Calculated properties

| Crystal | Case | Theory | Remark | Decadic logarithm of the uptake rate ratio r(Ru(0001))/r(ZnO) at 150 °C |
|---|---|---|---|---|
| bare Ru(0001) versus hydroxylated wurtzite ZnO(0001), with 5.6 bridging OH per nm² | initial uptake of bis(ethylcyclopentadienyl)ruthenium with no inhibitor, precursor at 10 Pa | transition-state theory on optB88-vdW//r2SCAN+rVV10 (no better than guessing on published processes) | r2SCAN+rVV10 missed its lab check on sticking probabilities; first steps on ideal surfaces, not a film's selectivity; this approach missed its lab check on selectivity; uptake on Ru(0001) may be too high; uptake on ZnO may be too high | 9.2 |